Simulation summary

Compound & Symmetry & Case & Method & Calculated Eg [eV] \\
\hline
Li2TiF6 & No. 162 & - & r2SCANh & 6.35 \\
CaPtLi2 & No. 123 & fixed CaPtAu2 cell & HSE06 hybrid DFT & 0.00 \\